Computed values

Calculations on an AgNbO₃(011̄2) slab (R3c, no. 161) with PBEsol yield a surface energy of 0.79 J/m2.

Calculations on the (010) surface of NaZn6Mo16TcO56 (P1) with r2SCAN (remark: may be polar) yield a surface energy of 0.28 J/m2.

Calculations on a Tl₂WO₄(112̄2) slab (P3̄m1, no. 164) with r2SCAN+rVV10 yield a surface energy of 0.31 J/m2.

Calculations on a spinel CuRh₂S₄(100) slab (Fd3̄m, no. 227) with r2SCAN yield a surface energy of 0.86 J/m2.

With r2SCAN, we obtain for the (11-20) surface of Ta8Ir8Cu3Ga3Sn5 (R3m) a surface energy of 2.12 J/m2.

Calculations on a Ca₄TiN₄(101) slab (P1̄, no. 2) with r2SCAN yield a surface energy of 1.11 J/m2.

Calculations on a Na₂CdTiSe₄(010) slab (Pc, no. 7) with r2SCAN+rVV10 yield a surface energy of 0.29 J/m2.

Calculations on a V₃O₇(110) slab (P4/nmm, no. 129) with r2SCAN yield a surface energy of 0.40 J/m2.

With r2SCAN, we obtain for a MgMo₂Si₂(211) slab (P4/mbm, no. 127) a surface energy of 2.12 J/m2.

With r2SCAN, we obtain for a ThMo₂O₈(103) slab (I4/m, no. 87) a surface energy of 0.33 J/m2.

With r2SCAN+rVV10, we obtain for an ordered Hg₀.₅Cd₀.₅F₂(201) slab (P4/mmm, no. 123) a surface energy of 0.66 J/m2.

With r2SCAN, we obtain for a Ba₂SrMg₂Cu₂P₄(101̄4) slab (P3̄m1, no. 164) a surface energy of 0.77 J/m2.